Relaxed structures from a DFT study of P on Si's site at the Si core of the 90° Shockley partial in SiC (F-43m)

They can include metastable forms and reference structures, such as a clean host or a free molecule. Learned potentials proposed many of the starting structures, and made any amorphous part.

The defect in the dipole's cell (C288PSi287, charge -1), relaxed in r2SCAN:
576
Lattice="15.0888 -15.1411 0.0158 16.9147 15.1411 -0.0209 0 0 12.3218" pbc="T T T"
Si 17.452 -12.279 0.016
C 12.052 -10.416 0.012
Si 13.832 -9.775 0.011
C 8.442 -7.882 0.019
C 13.82 -7.884 0.008
Si 15.604 -7.25 0.008
C 15.642 -5.365 0.007
C 20.925 -5.381 0.007
Si 22.697 -4.784 0.023
Si 6.604 -4.7 0.012
Si 12.092 -4.715 0.003
Si 17.427 -4.731 0.004
C 22.752 -2.9 0.025
C 27.847 -2.919 0.009
C 6.528 -2.797 0.005
C 12.196 -2.826 0.001
C 17.536 -2.845 0.002
Si 2.879 -2.198 0.015
Si 14.035 -2.2 0.003
C 2.634 -0.307 0.027
C 14.296 -0.315 0.003
Si 0.813 0.323 0.003
Si 6.058 0.376 0.026
C 16.283 2.213 -0.001
C 27.266 2.157 0.007
Si 18.083 2.842 -0.004
Si 29.04 2.831 -0.004
Si 12.831 2.894 0
C 18.158 4.737 0.002
C 23.55 4.683 0.03
C 12.868 4.761 0.006
Si 25.35 5.332 0.007
Si 14.635 5.374 0.003
Si 19.952 5.354 0.006
C 9.34 7.24 -0.002
C 14.639 7.254 0.007
C 19.97 7.257 0.003
Si 11.106 7.849 0.021
Si 16.404 7.886 0.001
Si 21.759 7.887 0.008
C 11.082 9.712 0.048
C 16.367 9.776 -0.003
C 21.734 9.794 -0.003
Si 12.828 10.352 0.007
Si 18.131 10.408 -0.006
C 18.036 12.301 -0.014
Si 14.471 12.906 -0.016
Si 10.922 0.489 0.137
Si 23.539 2.757 0.066
Si 24.52 -2.324 0.172
C 25.057 -0.5 0.608
Si 8.822 0.501 1.159
C 26.593 -0.496 1.318
C 9.408 -2.734 1.449
C 13.052 -12.936 1.548
C 14.737 -10.407 1.55
C 20.031 -10.367 1.533
Si 16.502 -9.767 1.55
C 11.128 -7.888 1.548
C 16.489 -7.885 1.547
C 21.775 -7.882 1.538
Si 18.258 -7.247 1.544
C 12.964 -5.354 1.549
C 18.29 -5.37 1.544
C 7.55 -5.296 1.548
Si 9.369 -4.665 1.511
Si 14.77 -4.728 1.546
Si 20.062 -4.749 1.547
C 20.147 -2.869 1.54
C 14.878 -2.839 1.548
Si 11.342 -2.153 1.525
Si 16.694 -2.203 1.541
C 22.172 -0.381 1.491
C 16.938 -0.318 1.527
Si 18.76 0.313 1.498
Si 30.175 0.312 1.512
C 3.26 2.23 1.535
C 13.651 2.22 1.541
C 18.963 2.202 1.529
C 8.45 2.314 1.463
Si 15.432 2.848 1.541
Si 20.793 2.805 1.534
Si 4.979 2.909 1.526
Si 10.207 2.944 1.525
C 15.499 4.738 1.543
C 20.849 4.712 1.544
C 26.243 4.666 1.541
C 10.221 4.793 1.538
Si 6.698 5.405 1.51
Si 11.995 5.378 1.546
Si 17.28 5.367 1.542
C 17.294 7.261 1.542
Si 13.752 7.87 1.548
Si 19.074 7.889 1.542
C 13.716 9.748 1.55
C 19.044 9.789 1.537
Si 15.465 10.393 1.538
Si 20.823 10.427 1.538
C 15.374 12.28 1.525
Si 17.112 12.929 1.525
C 16.895 14.821 1.518
Si 14.811 -12.293 1.552
Si 11.128 -9.803 1.553
Si 12.927 -7.252 1.55
Si 23.546 -7.293 1.551
Si 7.544 -7.233 1.559
C 23.541 -5.446 1.56
Si 25.291 -4.839 1.626
C 3.828 -2.812 1.557
Si 21.919 -2.27 1.555
Si 26.965 -2.331 1.556
Si 5.613 -2.151 1.571
C 5.338 -0.259 1.607
C 11.761 -0.298 1.59
Si 3.482 0.347 1.567
Si 13.51 0.327 1.561
Si 26.264 2.728 1.554
Si 22.654 5.329 1.569
C 11.991 7.242 1.557
C 22.668 7.254 1.551
C 25.263 -2.996 1.717
C 24.382 2.108 1.658
Si 23.916 0.233 1.87
C 9.093 -0.279 2.886
Si 8.603 -2.11 3.022
C 29.283 -0.338 3.012
Si 21.336 0.27 3.02
Si 27.401 0.264 2.965
Si 7.582 2.948 3.014
C 7.581 4.8 3.042
C 15.715 -12.926 3.091
Si 17.461 -12.282 3.095
C 12.049 -10.423 3.09
C 17.394 -10.402 3.089
Si 13.831 -9.779 3.089
Si 19.147 -9.756 3.084
C 8.441 -7.883 3.097
C 13.821 -7.889 3.087
C 19.13 -7.888 3.084
Si 15.604 -7.253 3.086
Si 20.893 -7.27 3.081
Si 10.237 -7.23 3.085
C 15.642 -5.367 3.085
C 20.901 -5.415 3.086
C 10.257 -5.304 3.072
Si 22.666 -4.843 3.093
Si 12.081 -4.705 3.087
Si 17.428 -4.732 3.084
Si 6.655 -4.641 3.096
C 22.675 -3.019 3.09
C 27.85 -2.905 3.103
C 12.163 -2.807 3.096
C 17.534 -2.849 3.081
C 6.645 -2.669 3.095
Si 2.87 -2.2 3.091
Si 14.028 -2.192 3.091
Si 19.32 -2.221 3.078
C 2.63 -0.306 3.09
C 14.302 -0.312 3.112
C 19.546 -0.334 3.057
Si 0.824 0.324 3.072
Si 10.875 0.348 3.089
Si 16.108 0.32 3.086
C 11.018 2.238 3.059
C 16.289 2.212 3.079
C 21.659 2.159 3.097
C 27.242 2.162 3.066
C 5.823 2.348 3.071
Si 18.089 2.84 3.074
Si 29.029 2.82 3.062
Si 12.798 2.852 3.076
C 12.851 4.735 3.084
C 18.163 4.737 3.079
C 23.547 4.683 3.13
Si 25.349 5.328 3.088
Si 9.347 5.399 3.074
Si 14.625 5.361 3.083
Si 19.959 5.357 3.084
C 14.632 7.245 3.086
C 9.339 7.251 3.083
C 19.979 7.266 3.081
Si 11.11 7.846 3.103
Si 16.4 7.88 3.082
Si 21.772 7.902 3.086
C 11.092 9.698 3.131
C 16.363 9.771 3.078
C 21.764 9.829 3.077
Si 12.828 10.356 3.095
Si 18.127 10.404 3.075
C 18.029 12.296 3.066
Si 14.466 12.915 3.057
Si 6.019 0.499 3.222
Si 23.529 2.759 3.187
Si 24.354 -2.347 3.269
C 23.846 -0.515 3.732
Si 8.114 0.508 4.247
C 22.305 -0.501 4.405
C 26.736 -0.382 4.549
C 8.44 2.319 4.548
C 13.037 -12.939 4.624
Si 14.804 -12.298 4.629
C 14.733 -10.41 4.63
C 20.031 -10.365 4.633
Si 11.146 -9.78 4.631
Si 16.5 -9.77 4.628
C 11.137 -7.875 4.625
C 16.486 -7.888 4.628
C 21.777 -7.88 4.622
Si 18.255 -7.252 4.626
Si 23.547 -7.282 4.638
Si 7.544 -7.233 4.639
Si 12.932 -7.247 4.625
C 12.969 -5.354 4.622
C 18.285 -5.377 4.626
C 23.543 -5.429 4.646
C 7.55 -5.299 4.635
Si 20.056 -4.763 4.624
Si 9.367 -4.666 4.622
Si 14.773 -4.728 4.626
C 20.133 -2.891 4.622
C 3.81 -2.831 4.626
C 14.885 -2.844 4.625
C 9.402 -2.736 4.619
Si 21.902 -2.326 4.613
Si 26.959 -2.274 4.633
Si 5.578 -2.15 4.633
Si 16.696 -2.203 4.621
C 16.941 -0.319 4.623
Si 3.421 0.338 4.65
Si 13.445 0.339 4.645
Si 18.74 0.316 4.605
Si 30.153 0.31 4.572
C 3.254 2.23 4.625
C 13.641 2.221 4.621
C 18.952 2.207 4.618
Si 15.43 2.845 4.618
Si 20.774 2.82 4.622
Si 26.334 2.807 4.639
Si 4.977 2.912 4.62
Si 10.202 2.9 4.597
C 15.498 4.735 4.622
C 20.842 4.722 4.628
C 26.278 4.711 4.623
C 10.218 4.765 4.609
Si 22.647 5.34 4.65
Si 6.7 5.403 4.593
Si 11.99 5.368 4.627
Si 17.28 5.363 4.62
C 11.989 7.234 4.639
C 17.293 7.257 4.621
C 22.665 7.26 4.632
Si 13.751 7.864 4.628
Si 19.073 7.884 4.621
C 13.719 9.741 4.629
C 19.04 9.782 4.615
Si 15.465 10.394 4.617
Si 20.818 10.419 4.615
C 15.372 12.286 4.604
Si 17.112 12.93 4.603
C 16.895 14.824 4.587
Si 25.3 -4.827 4.685
C 25.278 -2.976 4.741
Si 11.3 -2.156 4.653
C 5.165 -0.283 4.699
C 11.575 -0.27 4.693
C 24.555 2.141 4.743
Si 24.986 0.259 4.955
C 7.83 -0.282 5.962
Si 8.332 -2.14 6.095
C 19.635 -0.337 6.104
C 29.362 -0.34 6.127
Si 21.509 0.261 6.051
Si 27.565 0.263 6.083
C 21.69 2.16 6.139
C 5.878 2.257 6.148
Si 7.595 2.939 6.098
C 7.58 4.79 6.128
Si 9.349 5.388 6.147
C 18.035 12.301 6.148
Si 14.471 12.906 6.145
C 15.708 -12.927 6.173
Si 17.452 -12.28 6.171
C 12.052 -10.416 6.172
C 17.394 -10.397 6.171
Si 13.832 -9.775 6.171
Si 19.146 -9.744 6.166
C 8.442 -7.882 6.179
C 13.82 -7.884 6.168
C 19.137 -7.874 6.168
Si 20.904 -7.252 6.163
Si 10.239 -7.242 6.165
Si 15.604 -7.25 6.168
C 15.642 -5.365 6.167
C 20.925 -5.382 6.168
C 10.27 -5.329 6.152
Si 22.697 -4.785 6.184
Si 6.604 -4.698 6.175
Si 12.092 -4.715 6.163
Si 17.427 -4.731 6.165
C 22.751 -2.901 6.186
C 27.847 -2.919 6.17
C 6.529 -2.797 6.173
C 12.195 -2.826 6.161
C 17.536 -2.845 6.163
Si 2.878 -2.197 6.173
Si 14.034 -2.2 6.164
Si 19.331 -2.217 6.154
C 2.625 -0.307 6.2
C 14.293 -0.315 6.165
Si 0.809 0.324 6.168
Si 16.096 0.323 6.153
Si 6.07 0.37 6.181
C 16.282 2.212 6.16
C 27.266 2.157 6.168
C 11.075 2.34 6.153
Si 18.083 2.842 6.157
Si 23.539 2.757 6.227
Si 29.039 2.831 6.156
Si 12.832 2.895 6.161
C 18.158 4.736 6.163
C 23.549 4.683 6.191
C 12.87 4.762 6.167
Si 25.349 5.332 6.167
Si 14.636 5.374 6.164
Si 19.952 5.354 6.167
C 9.341 7.241 6.159
C 14.639 7.255 6.168
C 19.97 7.256 6.164
Si 11.107 7.85 6.181
Si 16.405 7.886 6.162
Si 21.759 7.887 6.169
C 11.082 9.713 6.209
C 16.367 9.776 6.158
C 21.734 9.794 6.159
Si 12.829 10.353 6.168
Si 18.131 10.408 6.154
Si 24.52 -2.324 6.333
Si 10.923 0.491 6.298
C 25.057 -0.5 6.768
Si 8.826 0.504 7.319
C 26.592 -0.496 7.479
C 9.41 -2.734 7.612
C 8.452 2.318 7.622
C 13.05 -12.936 7.709
Si 14.808 -12.291 7.712
C 14.736 -10.406 7.711
C 20.035 -10.38 7.702
Si 11.127 -9.803 7.713
Si 16.5 -9.765 7.709
C 11.128 -7.888 7.709
C 16.488 -7.885 7.708
C 21.775 -7.885 7.7
Si 12.927 -7.252 7.711
Si 23.546 -7.294 7.711
Si 7.545 -7.235 7.72
Si 18.257 -7.247 7.706
C 12.964 -5.355 7.709
C 18.289 -5.37 7.706
C 23.541 -5.447 7.721
C 7.551 -5.299 7.71
Si 9.371 -4.665 7.673
Si 14.77 -4.728 7.706
Si 20.062 -4.75 7.708
C 20.147 -2.869 7.701
C 3.834 -2.801 7.719
C 14.878 -2.839 7.709
Si 21.919 -2.27 7.715
Si 26.964 -2.332 7.717
Si 5.624 -2.157 7.74
Si 11.344 -2.156 7.686
Si 16.694 -2.203 7.702
C 22.172 -0.381 7.652
C 16.938 -0.318 7.688
Si 13.507 0.326 7.724
Si 18.76 0.313 7.659
Si 30.17 0.312 7.673
Si 3.464 0.356 7.734
C 3.257 2.232 7.699
C 13.651 2.219 7.703
C 18.963 2.202 7.69
Si 26.264 2.728 7.715
Si 15.432 2.848 7.702
Si 20.793 2.805 7.695
Si 4.977 2.897 7.669
Si 10.211 2.946 7.683
C 15.5 4.738 7.705
C 20.849 4.712 7.705
C 26.243 4.666 7.701
C 10.222 4.793 7.699
Si 22.654 5.329 7.73
Si 6.698 5.403 7.666
Si 11.996 5.378 7.706
Si 17.28 5.367 7.703
C 11.991 7.242 7.718
C 17.295 7.262 7.703
C 22.668 7.254 7.712
Si 13.752 7.87 7.709
Si 19.076 7.89 7.703
C 13.716 9.748 7.711
C 19.046 9.793 7.698
Si 15.465 10.393 7.699
Si 20.826 10.43 7.697
C 15.373 12.28 7.686
Si 17.11 12.929 7.686
C 16.888 14.822 7.68
Si 25.291 -4.839 7.787
C 11.756 -0.301 7.754
C 5.363 -0.233 7.828
C 24.382 2.108 7.819
C 25.263 -2.997 7.877
Si 23.916 0.233 8.031
C 9.071 -0.273 9.053
Si 27.399 0.264 9.126
C 17.392 -10.399 9.249
Si 13.829 -9.779 9.25
Si 19.145 -9.757 9.244
C 13.82 -7.889 9.248
C 19.13 -7.89 9.245
Si 15.603 -7.252 9.247
Si 20.892 -7.271 9.242
Si 10.237 -7.231 9.246
C 15.642 -5.367 9.246
C 20.901 -5.417 9.247
C 10.258 -5.306 9.233
Si 12.082 -4.707 9.248
Si 17.427 -4.731 9.245
C 17.534 -2.849 9.242
Si 19.32 -2.221 9.239
Si 8.606 -2.116 9.183
C 2.62 -0.304 9.249
C 19.546 -0.334 9.218
C 29.28 -0.338 9.174
Si 0.814 0.326 9.232
Si 16.108 0.32 9.247
Si 21.336 0.27 9.181
C 11.015 2.238 9.22
C 16.289 2.212 9.24
C 27.241 2.162 9.227
C 5.831 2.297 9.238
Si 18.089 2.841 9.235
Si 29.027 2.821 9.223
Si 12.799 2.852 9.238
Si 7.599 2.952 9.163
C 12.85 4.734 9.245
C 18.163 4.737 9.24
C 7.575 4.795 9.204
Si 25.349 5.327 9.249
Si 9.347 5.396 9.234
Si 14.625 5.361 9.244
Si 19.959 5.357 9.245
C 9.337 7.248 9.244
C 14.633 7.245 9.247
C 19.979 7.267 9.242
Si 16.401 7.881 9.243
Si 21.772 7.901 9.247
C 16.364 9.772 9.239
C 21.766 9.832 9.238
Si 18.128 10.406 9.236
C 18.03 12.298 9.227
Si 14.465 12.915 9.218
C 15.712 -12.925 9.251
Si 17.455 -12.276 9.255
C 12.048 -10.423 9.251
C 8.442 -7.885 9.259
Si 22.666 -4.844 9.254
Si 6.658 -4.649 9.257
C 22.674 -3.019 9.251
C 27.849 -2.905 9.265
C 12.165 -2.809 9.257
C 6.653 -2.674 9.256
Si 2.869 -2.196 9.251
Si 14.029 -2.192 9.252
C 14.302 -0.312 9.273
Si 10.874 0.349 9.251
C 21.659 2.158 9.258
Si 23.529 2.758 9.348
C 23.547 4.682 9.291
Si 11.109 7.844 9.264
C 11.091 9.697 9.291
Si 12.827 10.355 9.256
Si 24.354 -2.348 9.43
P 6.031 0.506 9.383
C 23.847 -0.515 9.893
Si 8.144 0.507 10.424
C 22.305 -0.501 10.566
C 26.735 -0.383 10.711
Si 30.15 0.31 10.733
C 8.424 2.309 10.704
C 16.891 14.824 10.747
C 13.036 -12.939 10.785
Si 14.803 -12.297 10.791
C 14.732 -10.41 10.791
C 20.033 -10.372 10.787
Si 11.146 -9.78 10.793
Si 16.498 -9.768 10.79
C 11.138 -7.875 10.786
C 16.485 -7.887 10.788
C 21.777 -7.882 10.782
Si 18.254 -7.251 10.785
Si 23.547 -7.283 10.8
Si 7.545 -7.235 10.801
Si 12.932 -7.247 10.786
C 12.969 -5.355 10.784
C 18.284 -5.376 10.786
C 23.543 -5.43 10.807
C 7.552 -5.302 10.796
Si 20.056 -4.762 10.785
Si 25.3 -4.828 10.846
Si 9.368 -4.669 10.783
Si 14.773 -4.728 10.787
C 20.133 -2.891 10.783
C 3.818 -2.818 10.786
C 14.885 -2.844 10.786
C 9.404 -2.737 10.779
Si 21.902 -2.326 10.774
Si 26.959 -2.274 10.795
Si 5.591 -2.16 10.781
Si 11.303 -2.157 10.814
Si 16.696 -2.203 10.782
C 16.941 -0.319 10.783
C 5.186 -0.243 10.789
Si 3.405 0.35 10.798
Si 13.446 0.338 10.806
Si 18.741 0.316 10.766
C 3.251 2.235 10.782
C 13.64 2.221 10.782
C 18.952 2.207 10.779
Si 15.43 2.845 10.779
Si 20.774 2.82 10.783
Si 26.334 2.807 10.8
Si 4.972 2.911 10.798
Si 10.203 2.896 10.758
C 15.498 4.736 10.783
C 20.842 4.723 10.789
C 26.278 4.71 10.784
C 10.212 4.76 10.771
Si 22.647 5.34 10.811
Si 6.7 5.403 10.757
Si 11.989 5.365 10.788
Si 17.28 5.364 10.781
C 11.987 7.232 10.8
C 17.294 7.259 10.782
C 22.666 7.26 10.792
Si 13.751 7.863 10.789
Si 19.074 7.886 10.782
C 13.718 9.74 10.79
C 19.043 9.786 10.776
Si 15.464 10.394 10.778
Si 20.821 10.422 10.777
C 15.372 12.286 10.764
Si 17.111 12.931 10.764
C 25.278 -2.977 10.903
C 11.574 -0.271 10.852
C 24.555 2.141 10.904
Si 24.986 0.259 11.116
C 7.818 -0.281 12.101
Si 21.509 0.261 12.212
Si 27.565 0.263 12.244
C 15.709 -12.927 12.332
C 17.394 -10.397 12.33
Si 19.145 -9.741 12.326
C 19.136 -7.872 12.324
Si 20.904 -7.251 12.324
Si 10.239 -7.242 12.327
C 10.271 -5.33 12.313
Si 19.332 -2.217 12.315
Si 8.331 -2.147 12.254
C 19.636 -0.337 12.265
C 29.363 -0.34 12.289
Si 16.097 0.324 12.314
C 21.69 2.16 12.3
C 5.872 2.26 12.312
C 11.071 2.339 12.313
Si 7.589 2.939 12.269
C 7.579 4.789 12.289
Si 9.348 5.387 12.311
